Task: estimate the DFT (PBE) result for Ba2SrTi3O9 in Pm, #6.
Answer: calculated widest band gap in the vicinity of the Fermi level 2.094 eV and calculated E_gap (HOMO-LUMO) 2.094 eV